Calculated properties

DFT (r2SCAN) run on Sc6Ga2N in No. 225 (remark: the magnetic order is undecided) finished: net moment = 0.12 μB per atom
DFT (r2SCAN) run on Th3Al2C in No. 139 finished: net moment = 0.00 μB per atom